First-principles data

crystal & system & method & remark & number of free electrons per dopant \\
\hline
F-43m SiGe containing 8.7×10²⁰ cm⁻³ of P_Si defects (3.7% of Si sites) & ordered alloy, periodic dopants in charge state q = 0, undoped lattice parameters from r2SCAN, w/o SOC & LAK on r2SCAN geometries & not checked against measurements & 1 \\